Simulation summary

Formula & Space group & Case & Method & Remark & Defect formation enthalpy ΔHf [eV] \\
\hline
Co2 Nb1 Ru4 Ta1 & Pmm2 & point defect Co_Ta⁰, 32-atom cell, from the pure elements & WC & doubtful: it includes the strain energy of another functional's geometry & 2.17 \\
MoNi2Si3 & Pmc21 & neutral Ni-on-Si antisite (9-fold site), 24-atom cell, from the pure elements & OFR2 & doubtful: it includes the strain energy of another functional's geometry & 2.36 \\
Ge2 Si3 & I-4m2 & point defect V_Si⁰ (site 3 of 3), 30-atom cell, Ge-rich & AM05 & doubtful: it includes the strain energy of another functional's geometry & 3.05 \\
F6 Na2 Th1 & P321 & point defect V_F⁰ (12-fold site), 27-atom cell, from the pure elements & r2SCAN & - & 6.70 \\
Fe2Pt4Ni3 & C2/m & neutral Ni vacancy (next to 4 Fe and 8 Pt), 36-atom cell, from the pure elements & PBEsol & - & 1.29 \\
VRh6Ga & P4/mmm & neutral Rh vacancy (next to 2 Ga, 8 Rh and 2 V), 32-atom cell, from the pure elements & HSE06 & doubtful: it includes the strain energy of another functional's geometry & 2.76 \\
Ti2NbRu6Al3 & C2/m & neutral Ti-on-Ru antisite (next to 4 Al, 1 Nb and 3 Ti), 24-atom cell, from the pure elements & LDA & doubtful: it includes the strain energy of another functional's geometry & 0.53 \\
CaNi5 & P6/mmm & neutral H interstitial, 36-atom cell, Ni-rich & HSE06 & doubtful: it includes the strain energy of another functional's geometry & -1.92 \\
Ga1 La2 Zn7 & P-4m2 & point defect V_Zn⁰ (site 4 of 5), 30-atom cell, from the pure elements & PBEsol & - & 1.33 \\
Ga2 Mo1 Ni9 & P4/mmm & point defect Ga_Mo⁰, 48-atom cell, from the pure elements & r2SCAN+SOC & doubtful: it includes the strain energy of another functional's geometry & -1.09 \\
Ag1 Cl6 In1 Li2 & R3 & point defect V_Li⁰ (site 1 of 2), 30-atom cell, from the pure elements & MACE-MPA-0 (machine-learned potential) & - & 3.38 \\
Cd1 Pb3 Se6 Sn2 & P1 & point defect V_Se⁰ (next to 2 Cd, 2 Pb and 2 Sn), 24-atom cell, from the pure elements & r2SCAN+rVV10 & - & 2.39 \\
Mo1 Pd12 & Im-3 & point defect V_Pd⁰, 26-atom cell, Pd-rich & BEEF-vdW & doubtful: it includes the strain energy of another functional's geometry & 1.01 \\
Cs1 K1 Na2 Te2 & P4mm & point defect V_Cs⁰, 24-atom cell, from the pure elements & r2SCAN & - & 3.15 \\
BaMg9Al3 & P-1 & neutral Mg interstitial, 26-atom cell, from the pure elements & r2SCAN & - & 1.61 \\
Pd5 Se8 & I-4m2 & point defect Se_i⁰, 26-atom cell, Pd-rich & OFR2 & doubtful: it includes the strain energy of another functional's geometry & 0.83 \\
O5 Sb1 V1 & C2/c & point defect Cu_i⁰, 28-atom cell, from the pure elements & r2SCAN & - & 0.50 \\
Al3 Cu1 Ti2 & P3m1 & point defect Al_Ti⁰ (next to 3 Al, 3 Cu and 6 Ti), 24-atom cell, from the pure elements & MACE-MPA-0 (machine-learned potential) & - & -0.51 \\
As2 Ga6 In1 P5 & R3m & point defect V_P⁰ (site 1 of 5), 42-atom cell, from the pure elements & LDA & doubtful: it includes the strain energy of another functional's geometry & 3.56 \\
Br1 Cl2 Rb1 & P63/mmc & point defect V_Br⁰, 32-atom cell, from the pure elements & SevenNet-0 (machine-learned potential) & - & 0.41 \\
In1 N3 Sc1 Y1 & P2/m & point defect In_Y⁰, 24-atom cell, from the pure elements & mBEEF & doubtful: it includes the strain energy of another functional's geometry & 4.19 \\
La1 O3 Ti1 & R-3c & point defect V_O⁰, 30-atom cell, from the pure elements & HSE06 & doubtful: it includes the strain energy of another functional's geometry & 5.48 \\
SnGe5Te6 & Pm & neutral Ge vacancy (site 1 of 3), 24-atom cell, from the pure elements & PBEsol & doubtful & 0.57 \\
In8P3AsSb4 & Pm & neutral As-on-Sb antisite (site 1 of 4), 32-atom cell, from the pure elements & r2SCAN+SOC & doubtful: it includes the strain energy of another functional's geometry & -0.36 \\
Co1 In1 Ir1 Sc1 & F-43m & point defect In_Sc⁰, 32-atom cell, from the pure elements & PET-MAD-S 1.6 (machine-learned potential) & - & 2.04 \\
MgY2AlN & P4/mmm & neutral Mg-on-Al antisite, 40-atom cell, from the pure elements & r2SCAN+SOC & doubtful: it includes the strain energy of another functional's geometry & 1.28 \\
Cd2Zn3SSe4 & R3m & neutral Cd vacancy (next to 4 Se), 30-atom cell, from the pure elements & r2SCAN+D3(BJ) & doubtful: it includes the strain energy of another functional's geometry & 3.51 \\
Pb7 S2 Se3 Te2 & P-1 & point defect Te_Se⁰ (site 2 of 2), 28-atom cell, from the pure elements & PBEsol & - & 0.49 \\
Cu1 Pt2 Zn1 & P4/mmm & point defect Zn_Pt⁰, 32-atom cell, from the pure elements & HSE06 & doubtful: it includes the strain energy of another functional's geometry & -0.21 \\
Cd2 Mg1 Se5 Sn2 & Cm & point defect V_Sn⁰ (site 2 of 2), 30-atom cell, from the pure elements & vdW-DF & doubtful: it includes the strain energy of another functional's geometry & 0.57 \\
Ag2 Ba4 Pt1 & P-1 & point defect Ag_Pt⁰, 35-atom cell, from the pure elements & r2SCAN & - & 1.70 \\
Cl6 K1 Mn1 Sb1 & P312 & point defect Cu_i⁰, 27-atom cell, from the pure elements & SevenNet-0 (machine-learned potential) & - & 0.97 \\